Within PET-MAD-S 1.6 (machine-learned potential), Na5H4F (#166) is found to have a formation energy of -0.81 eV/atom.